* indium gallium zinc oxide in P2/m, No. 10, H-O pair (H(i)–O(i)), cation-ordered structure, total magnetic moment 1 μB for q = +2 and 0 μB for q = +1, metastable configuration at q = +1: DD-r2SCAN (remark: the pair isn't bound at some charges) total mass-weighted distortion ΔQ (+2/+1) 4.09 amu^½ Å, largest atomic displacement between the +2 and +1 charge states 1.07 Å
* N vacancy near the interface of Si3N4 on the polar faces of GaN, GaN (0001) Ga-face against Si3N4, interface 1, 1.4 Å into GaN, site bonded to 4 Ga: hybrid DFT (HSE06) (remark: one site in one model; this method missed its lab check) mass-weighted distortion ΔQ (+3/+1) 7.9 amu^½ Å
* 4H-carborundum in P6_3mc, No. 186, Be atom occupying a C lattice site (BeC), at the k site of the C sublattice, magnetization 0 μB (charge state +2) and 1 μB (charge state +1), metastable geometry in charge state +1: hybrid DFT (HSE06) (remark: it has rearranged away from the named sites; one charge is never the lowest (negative U)) total mass-weighted distortion ΔQ (+2/+1) 1.54 amu^½ Å, largest atomic displacement between the +2 and +1 charge states 0.15 Å
* alpha-quartz silicon(IV) oxide in P3_221, No. 154, Hg atom occupying a Si lattice site (HgSi), μ_tot(q = +1) = 1 μB, μ_tot(q = 0) = 0 μB: hybrid DFT (HSE06) (remark: it has rearranged away from the named sites; the same atoms are lower as another defect) total mass-weighted distortion ΔQ (+1/0) 2.46 amu^½ Å, largest atomic displacement between the +1 and 0 charge states 0.17 Å
* monoclinic HfO2 in P21/c, Tc on Hf's site, net spin 2 μB at charge +1 and 3 μB at charge 0: hybrid DFT (HSE06) total mass-weighted distortion ΔQ (+1/0) 3.57 amu^½ Å, largest atomic displacement between the +1 and 0 charge states 0.37 Å
* elemental silicon, H-O pair (H(i)–O(i)), μ_tot(q = +1) = 0 μB, μ_tot(q = 0) = 1 μB: DFT (r2SCAN) (remark: one charge is never the lowest (negative U)) total mass-weighted distortion ΔQ (+1/0) 0.77 amu^½ Å, largest atomic displacement between the +1 and 0 charge states 0.08 Å
* gallium mononitride, Pd atom occupying a Ga lattice site (PdGa), μ_tot(q = +1) = 2 μB, μ_tot(q = 0) = 3 μB: hybrid DFT (HSE06) total mass-weighted distortion ΔQ (+1/0) 1.31 amu^½ Å, largest atomic displacement between the +1 and 0 charge states 0.16 Å
* interstitial H at the interface between SiO2 and Si0.75Ge0.25(001) strained to the Si lattice, distance to interface 1 = 5.4 Å, in a-SiO2, CN(O) = 1 at q = +1, CN(Si) = 1 at q = -1: hybrid DFT (HSE06) (remark: one site in one model; a metastable level; this method missed its lab check; includes rebonding) mass-weighted distortion ΔQ (+1/0) 4.8 amu^½ Å